Simulation summary

[GGA-PBEsol] MoTa, thin (001)-oriented layer, approx. thickness: 11 Å, orientation: {110} (parent cubic basis): cell parameter a = 3.192 angstrom, b = 4.481 angstrom, mean nearest-neighbor separation = 2.706 angstrom, thickness d from the bottommost to the topmost atom = 9.126 angstrom
[r²SCAN] Pd2Mg4Sr (#136), Au-for-Pd substitution, 1/8 substitution: cell parameter a = 8.350 angstrom, c-axis length = 4.419 angstrom, ⟨d⟩ from the doped site to its 6 NNs = 2.802 angstrom, volume change per atom = 0.538 %
[GGA-PBEsol] Fe2CoPtB2 (Fmm2): cell parameter a = 4.317 angstrom, b = 7.154 angstrom, c-axis length = 7.430 angstrom
[GGA-PBEsol] Cu2MnTeO6 (#146) (remark: doubtful): cell parameter a = 5.218 angstrom, c-axis length = 13.56 angstrom
[GGA-PBEsol] Pt2SmGe2 (#129): cell parameter a = 4.319 angstrom, c-axis length = 10.01 angstrom, ρ_calc = 12.20 g/cm3, mean nearest-neighbor separation = 2.636 angstrom, shortest interatomic distance = 2.443 angstrom
[r²SCAN] Rh2MnS4 (#141), Ni-for-Mn substitution, 1/4 substitution: cell parameter a = 6.997 angstrom, c-axis length = 10.05 angstrom, ⟨d⟩ from the doped site to its 4 NNs = 2.292 angstrom, volume change per atom = -1.938 %
[r²SCAN] silver arsenate (Ag3AsO4) (#218), Na-for-As substitution, 1/4 substitution: cell parameter a = 6.085 angstrom, ⟨d⟩ from the doped site to its 4 NNs = 2.175 angstrom, volume change per atom = -2.639 %
[r²SCAN] CuMgCa (#129), Au-for-Cu substitution, Au doping level: 25%: cell parameter a = 4.311 angstrom, c-axis length = 7.529 angstrom, ⟨d⟩ from the doped site to its 4 NNs = 2.797 angstrom, volume change per atom = 1.088 %
[r²SCAN] Hf2IrNi3Si4 (P-4m2), Co substituting for Ni (8-fold site), 1 in 12: cell parameter a = 3.741 angstrom, c-axis length = 9.821 angstrom, ⟨d⟩ from the doped site to its 8 NNs = 2.486 angstrom, volume change per atom = -0.043 %
[r²SCAN] Co3Si (#194), Sn-for-Co substitution, 1/18 substitution: cell parameter a = 4.973 angstrom, c-axis length = 3.973 angstrom, ⟨d⟩ from the doped site to its 12 NNs = 2.560 angstrom, volume change per atom = 4.507 %
[r²SCAN] Ru9WTa2 (#123): cell parameter a = 3.857 angstrom, c-axis length = 11.59 angstrom
[GGA-PBEsol] Sn2Li2Se3 (#2), Mg-for-Li substitution, 1/10 substitution: cell parameter a = 4.256 angstrom, b = 6.613 angstrom, c-axis length = 6.981 angstrom, ⟨d⟩ from the doped site to its 6 NNs = 2.700 angstrom, volume change per atom = 1.173 %
[r²SCAN] PtRh3Sr2 (#166): cell parameter a = 5.439 angstrom, c-axis length = 13.45 angstrom
[r²SCAN] AlNbC (#129): cell parameter a = 3.170 angstrom, c-axis length = 7.801 angstrom
[GGA-PBEsol] UBi2O6 (P-3m1), Sb substituting for Bi, 1 in 8: cell parameter a = 3.848 angstrom, c-axis length = 9.613 angstrom, ⟨d⟩ from the doped site to its 7 NNs = 2.435 angstrom, volume change per atom = -0.299 %
[r²SCAN] Y3Rh4In7 (P-1): cell parameter a = 4.417 angstrom, b = 8.367 angstrom, c-axis length = 9.111 angstrom
[HSE] Mg2Hg2SSe3 (#8): cell parameter a = 7.372 angstrom, b = 4.255 angstrom, c-axis length = 13.78 angstrom, ρ_calc = 5.523 g/cm3, mean nearest-neighbor separation = 2.566 angstrom, mean Hg–neighbor distance (4 nearest neighbors) = 2.632 angstrom
[GGA-PBEsol] potassium niobate (KNbO3) (#6), Re-for-Nb substitution, 1/6 substitution: cell parameter a = 3.973 angstrom, b = 3.965 angstrom, c-axis length = 3.972 angstrom, ⟨d⟩ from the doped site to its 6 NNs = 1.923 angstrom, volume change per atom = -2.367 %
[r²SCAN] MgSr8Ba2 (#123): cell parameter a = 6.074 angstrom, c-axis length = 16.91 angstrom
[r²SCAN] Rh4ScLa2P3 (#115): cell parameter a = 4.036 angstrom, c-axis length = 10.86 angstrom
[r²SCAN] VTaMo2O10 (P4mm): cell parameter a = 6.902 angstrom, c-axis length = 3.969 angstrom
[r²SCAN] Ga2S2Te (I41md): cell parameter a = 7.137 angstrom, c-axis length = 10.23 angstrom
[r²SCAN] Ni5PtFeMn (#47), Re-for-Mn substitution, 1/4 substitution: cell parameter a = 3.585 angstrom, b = 5.131 angstrom, c-axis length = 5.130 angstrom, ⟨d⟩ from the doped site to its 12 NNs = 2.553 angstrom, volume change per atom = 0.513 %
[GGA-PBEsol] AlCr3Y2 (#166): cell parameter a = 5.066 angstrom, c-axis length = 13.62 angstrom, ρ_calc = 5.939 g/cm3, mean nearest-neighbor separation = 2.713 angstrom, mean Cr–neighbor distance (12 nearest neighbors) = 2.842 angstrom
[rev-vdW-DF2] MoVS2Te2 (#8): cell parameter a = 5.823 angstrom, b = 3.362 angstrom, c-axis length = 13.22 angstrom, ρ_calc = 6.048 g/cm3, mean nearest-neighbor separation = 2.498 angstrom, mean Te–neighbor distance (3 nearest neighbors) = 2.715 angstrom
[HSE] Cs3H2F (#139): cell parameter a = 4.426 angstrom, c-axis length = 18.77 angstrom, ρ_calc = 3.791 g/cm3, mean nearest-neighbor separation = 3.083 angstrom, shortest interatomic distance = 3.055 angstrom
[r²SCAN] Zn6Pd5 (#12), Ni-for-Pd substitution (site 3 of 3), 1/15 substitution: cell parameter a = 7.194 angstrom, b = 12.87 angstrom, c-axis length = 4.309 angstrom, ⟨d⟩ from the doped site to its 14 NNs = 2.746 angstrom, volume change per atom = -0.855 %
[r²SCAN] NiY2Ge6 (#6), Hf-for-Y substitution (10-fold site), 1/8 substitution: cell parameter a = 3.964 angstrom, b = 4.027 angstrom, c-axis length = 10.78 angstrom, ⟨d⟩ from the doped site to its 10 NNs = 2.958 angstrom, volume change per atom = -1.766 %
[r²SCAN] TaLi7O6 (#146): cell parameter a = 5.510 angstrom, c-axis length = 14.58 angstrom
[r²SCAN] RuSrSi2 (#11): cell parameter a = 4.636 angstrom, b = 4.040 angstrom, c-axis length = 8.441 angstrom, ρ_calc = 5.277 g/cm3, mean nearest-neighbor separation = 2.567 angstrom, cell angle beta (conventional cell) = 102.9 deg
[rVV10] MoTaS2Te2 (#156), Se-for-S substitution (site 2 of 4), 1/12 substitution: cell parameter a = 3.477 angstrom, c-axis length = 26.69 angstrom, ⟨d⟩ from the doped site to its 3 NNs = 2.631 angstrom, volume change per atom = 0.552 %
[GGA-PBEsol] Ru2MnAs (#225): cell parameter a = 5.961 angstrom, ρ_calc = 10.41 g/cm3, mean nearest-neighbor separation = 2.581 angstrom, mean As–neighbor distance (8 nearest neighbors) = 2.581 angstrom